Calculated properties

At the HSE06 ΔSCF on r2SCAN+rVV10 geometries level, a surface O atom (bonded to 3 Hf, and to Si of the adsorbate; 0.5 Å below the adsorbate-free surface's top heavy atom) beside intact adsorbed SiH(NMe2)3 on clean ($\bar{1}$11)-oriented monoclinic HfO$_{2}$ surface (coverage 0.76 × 10¹⁴ cm⁻²) (remark: its lab check passed, but had no case like this) shows a binding energy E$_{b}$ of the oxygen 1s level with respect to the vacuum level of the surface without adsorbates (calibrated to one measured line) of 536.01 eV and an E$_{B}$(O 1s) − E$_{B}$(substrate O 1s) of 0.52 eV. At the PBEsol ΔSCF on r2SCAN+rVV10 geometries level, a surface O atom (bonded to 3 Al, and to Hf of the adsorbate; 1.2 Å below the adsorbate-free surface's top heavy atom) beside intact adsorbed HfCl4 on (1$\bar{1}$02) face of alpha-phase Al$_{2}$O$_{3}$, hydroxylated to 4.1 terminally bound and 4.1 bridge-bonded OH per nm² (coverage 0.82 × 10¹⁴ cm⁻²) (remark: its lab check passed, but had no case like this; a bond of the surface opens) shows a binding energy E$_{b}$ of the oxygen 1s level with respect to the vacuum level of the surface without adsorbates (calibrated to one measured line) of 535.64 eV and an E$_{B}$(O 1s) − E$_{B}$(substrate O 1s) of -0.23 eV. At the PBEsol ΔSCF on r2SCAN+rVV10 geometries level, a surface O atom (bonded to H and Ge, and to Al of the adsorbate; level with the adsorbate-free surface's top heavy atom) beside the adsorbed product of the step O-H* + AlMe3 → O-AlMe2* + CH4 on (2×1)-reconstructed Ge(100) surface with one Ge–OH and one Ge–H per dimer, all Ge–OH on the same side of the row (coverage 0.78 × 10¹⁴ cm⁻²) (remark: its lab check passed, but had no case like this; the product may have lower forms) shows a binding energy E$_{b}$ of the oxygen 1s level with respect to the vacuum level of the surface without adsorbates (calibrated to one measured line) of 537.20 eV. At the HSE06 ΔSCF on r2SCAN+rVV10 geometries level, a surface O atom (bonded to 3 Zn, and to In of the adsorbate; 0.1 Å below the adsorbate-free surface's top heavy atom) beside the adsorbed product of the step O-H* + In(acac)3 → O-In(acac)2* + Hacac on hydroxylated wurtzite ZnO(0001), with 5.6 bridging OH per nm² (coverage 0.92 per nm²) (remark: its lab check passed, but had no case like this; the slab has an unscreened polarization field; the slab's own field lowers the top's lines by roughly 0.2 eV against the substrate's; the product may have lower forms) shows a binding energy E$_{b}$ of the oxygen 1s level with respect to the vacuum level of the surface without adsorbates (calibrated to one measured line) of 532.49 eV and an E$_{B}$(O 1s) − E$_{B}$(substrate O 1s) of -0.63 eV. According to HSE06 ΔSCF on r2SCAN+rVV10 geometries, an O atom (in C4H14N2OZr; bonded to H and Zr; accepting an H bond from O, donating an H bond to O) of the adsorbed product of the step O-Zr(NMe2)3* + H2O → O-Zr(NMe2)2(OH)* + HNMe2 (earlier: Zr(NMe2)4 binds at O-H and loses NMe2 as HNMe2) on OH-terminated amorphous Ta$_{2}$O$_{5}$ (4.7 OH nm⁻²) (coverage 0.79 × 10¹⁴ cm⁻²) (remark: its lab check passed, but had no case like this; one small patch, and a learned potential made the glass; the surface is metastable, as it has a lower form; one NMe2 had taken a further hydrogen beforehand, which the equation doesn't show; the product may have lower forms) has a binding energy E$_{b}$ of the oxygen 1s level with respect to the vacuum level of the surface without adsorbates (calibrated to one measured line) of 536.00 eV and an E$_{B}$(O 1s) − E$_{B}$(substrate O 1s) of 0.69 eV. At the r2SCAN ΔSCF on r2SCAN+rVV10 geometries level, an O atom (bonded to C; accepting 3 H bonds from O) of intact adsorbed hexafluoroacetylacetone (enol) on hydroxylated h-La$_{2}$O$_{3}$(0001) with 10.0 OH nm⁻² (coverage 0.83 × 10¹⁴ cm⁻²) (remark: its lab check passed, but had no case like this; one of several forms of this termination; the surface is metastable, as it has a lower form; a bond of the surface opens; a little less sure, as it converged slowly) shows a binding energy E$_{b}$ of the oxygen 1s level with respect to the vacuum level of the surface without adsorbates (calibrated to one measured line) of 534.68 eV. According to r2SCAN ΔSCF on r2SCAN+rVV10 geometries, an O atom (in CH3O3Zn; bonded to C, O and Zn) of the adsorbed product of the step O-ZnMe* + O3 → O-Zn(OOOMe)* (earlier: ZnMe2 binds at O-H and loses Me as CH4) on silanol-terminated SiO$_{2}$ (α-cristobalite, (101) face) with 4.9 single ≡Si–OH sites per nm² (coverage 0.61 × 10¹⁴ cm⁻²) (remark: its lab check passed, but had no case like this; the product may have lower forms; less sure, as electrons probably drifted into a level that the hole pulls down) has a binding energy E$_{b}$ of the oxygen 1s level with respect to the vacuum level of the surface without adsorbates (calibrated to one measured line) of 539.78 eV, an E$_{B}$(O 1s) − E$_{B}$(substrate O 1s) of 1.81 eV and a screening component of the substrate-referenced oxygen 1s binding-energy shift of -0.45 eV. According to r2SCAN ΔSCF on r2SCAN+rVV10 geometries, a surface O atom (bonded to H and 2 Ti; donating an H bond to N; level with the adsorbate-free surface's top heavy atom) beside the adsorbed product of the step N2H4 → NHNH2* + H* (N2H4 dissociates at a bond to H) on bare rutile TiO2(110) (coverage 0.87 per nm²) (remark: the product may have lower forms) has a binding energy E$_{b}$ of the oxygen 1s level with respect to the vacuum level of the surface without adsorbates (calibrated to one measured line) of 537.10 eV, an E$_{B}$(O 1s) − E$_{B}$(substrate O 1s) of 1.04 eV, an O 1s initial-state shift vs. the substrate line of -0.07 eV and a screening component of the substrate-referenced oxygen 1s binding-energy shift of 1.11 eV.